Crystal & Symmetry & System & Functional & Remark & Result & expt. \\
\hline
tetragonal TiIrGa$_5$ & No. 123 & - & BLYP & - & DOS near E$_F$ (about ±0.4 eV) 0.567 states/eV per atom & - \\
corundum-type divanadium trioxide(11$\bar{2}$0) slab & - & 9.5 Å film & r²SCAN+D3(BJ)-ATM & - & DOS near E$_F$ (about ±0.2 eV) 0.354 states/eV per atom; spin polarization near E$_F$ 100 %; largest on-site spin moment 1.839 μ_B & - \\
ScHfCoZn & P4mm & (110) surface, 6.7 Å film & DFT (r2SCAN) & - & work function 3.96 eV & - \\
cubic CeHg & No. 221 & - & MACE-MPA-0 (machine-learned potential) & - & enthalpy of formation -0.28 eV atom⁻¹ & - \\
hexagonal La$_2$RuIr$_3$(10$\bar{1}$0) slab & No. 194 & 14.1 Å film & DFT (r2SCAN) & - & nearest-neighbor distance averaged over all atoms 2.808 Å; slab thickness d between the centres of the outermost atoms 12.82 Å; shortest interatomic distance 2.616 Å & - \\
tetragonal Ti$_5$CrRh$_4$ & No. 123 & - & MACE-MPA-0 (machine-learned potential) & - & G$_H$ 43.70 GPa; aggregate Young's modulus Y (VRH) 121.2 GPa; elastic constant C$_{11}$ 234.3 GPa; elastic constant C$_{12}$ 128.4 GPa; elastic constant C$_{13}$ 167.5 GPa; elastic constant C$_{33}$ 217.3 GPa & - \\
hexagonal tantalum heminitride & No. 162 & Y$_{\mathrm{Ta}}$ center, 1 in 18 & DFT (r2SCAN) & - & lattice parameter a 5.325 Å; cell parameter along the c axis 4.959 Å; average nearest-neighbor distance at the 3-coordinate dopant site 2.282 Å; lattice volume change on a per-atom basis 1.907 % & - \\
monoclinic Cd$_2$Zn$_5$S$_7$ & No. 8 & Sb$_{\mathrm{Cd}}$ center (site 1 of 2), 1 in 4 & r²SCAN50 & - & calculated E$_{LUMO}$ − E$_{HOMO}$ 3.763 eV; total magnetization of the cell 1 μ_B; largest on-site spin moment 0.545 μ_B & - \\
monoclinic Hg$_2$Zn$_3$S$_4$Se(010) slab & No. 8 & 7.9 Å film & hybrid DFT (HSE06) & - & nearest-neighbor distance averaged over all atoms 2.344 Å; slab thickness d between the centres of the outermost atoms 6.545 Å; shortest interatomic distance 2.267 Å & - \\
4H(a)-tantalum(IV) selenide & - & Pd$_{\mathrm{Ta}}$ center (site 1 of 3), 1 in 16 & optB86b-vdW & doubtful: it includes the strain energy of another functional's geometry & substitution energy 1.70 eV & - \\
trigonal Au$_2$Cu$_2$Sn$_3$Bi(11$\bar{2}$0) slab & No. 156 & 8.6 Å film & PET-MAD-S 1.6 (machine-learned potential) & - & γ$_{surf}$ 0.77 J m⁻² & - \\
SrSnP2O8 & C2/m & Ti substituting for P, 1 in 6 & hybrid DFT (HSE06) & - & calculated largest energy gap near the Fermi level 3.354 eV; calculated E$_{LUMO}$ − E$_{HOMO}$ 2.501 eV; total magnetization of the cell 1 μ_B; largest on-site spin moment 0.815 μ_B & undoped SrSnP2O8 (phase not stated): optical gap 3.76 eV (UV absorption edge, UV-Vis absorption) \\
orthorhombic Ti$_5$Ru$_6$Al(001) slab & No. 71 & 6.4 Å film & PET-OMat-S (machine-learned potential) & - & γ$_{surf}$ 2.65 J m⁻² & - \\
cubic NaO$_3$Cl & - & Mg$_{\mathrm{Na}}$ center, 1 in 8 & r²SCAN+D4 & - & total magnetization of the cell 1 μ_B; largest on-site spin moment 0.082 μ_B & - \\
cubic VWMoRu(110) slab & No. 216 & 6.5 Å film & MS1 & - & work function 4.71 eV & - \\
hexagonal BaPd$_2$Ge(11$\bar{2}$0) slab & No. 194 & 8.8 Å film & DFT-PBEsol & doubtful & DOS near E$_F$ (about ±0.2 eV) 0.837 states/eV per atom & - \\